Computed values

At the rev-vdW-DF2 level, the surface reaction Nb(CH3)3Cl2* + H* → Nb(CH3)3Cl* + HCl* on the Si-terminated NbSi2(10-12) surface (remark: a lower path, on which other bonds change too, may exist) shows a Nb-Cl distance in the transition state (breaking bond) of 3.69 Å, a Cl-H distance in the transition state (forming bond) of 1.41 Å, a magnitude of the transition state's imaginary frequency (rigid slab) of 73 cm-1, a net Bader charge on the adsorbate in the transition state of -0.92 e and a zero-point correction to the forward barrier of -0.08 eV.